| formula | space group | theory | frequency of the lowest Γ-point optical mode (negative values denote imaginary frequencies) [1/cm] |
|---|---|---|---|
| Ag3UO4 | I4/mmm | MACE-MPA-0 (machine-learned potential) | -47.53 |